First-principles data

β-Si3N4(0001) with 6.0 NH2 and 6.0 NH per nm², surface N atom (bonded to 2 Si, and to Hf of the adsorbate; 1.5 Å below the adsorbate-free surface's top heavy atom) beside the adsorbed product of the step Hf-N-H* + BCl3 → Hf-N-BCl2* + HCl (earlier: HfCl4 binds at N-H and loses Cl as HCl, then NH3 replaces the grafted group's Cl with NH2, releasing HCl (three times)), coverage 0.67 per nm² by HSE06 ΔSCF on r²SCAN+rVV10 geometries (remark: its lab check passed, but had no case like this; the product may have lower forms) => core-level N 1s binding energy (from the vacuum level of the adsorbate-free surface, calibrated to one measured line) 399.55 eV, core-level N 1s binding-energy shift (relative to the substrate's own line) -0.89 eV